Compound & Symmetry & Theory & Remark & Highest Γ-point phonon frequency [cm^-1] \\
\hline
rhombohedral MgIr$_2$Zn$_6$ & R-3m, #166 & DFT (PBEsol) & without LO-TO splitting & 375 \\
orthorhombic YNiGeSi & Cmcm, #63 & PET-OMat-S (machine-learned potential) & without LO-TO splitting & 353 \\
monoclinic Sr$_2$Mn$_2$SnO$_8$ & C2/m, #12 & DFT (PBEsol) & without LO-TO splitting & 661 \\
hexagonal Mg$_3$Ru$_2$PtSn$_3$ & P-62m, #189 & DFT (PBEsol) & without LO-TO splitting & 324 \\